[AM05] rock-salt TiC [Fm-3m]: average DOS within approximately ±0.2 eV of the Fermi level = 0.150 states/eV per atom, average Fermi velocity = 5.653 10⁵ m/s
[PBEsol] IrAl3 intermetallic [P63/mmc], (0001) in-plane biaxial strain of -4.5%: average DOS within approximately ±0.2 eV of the Fermi level = 0.237 states/eV per atom, energy difference ΔE with respect to the unstrained lattice = 94.96 meV per atom, avg. in-plane stress (+ = tension) = -24.34 GPa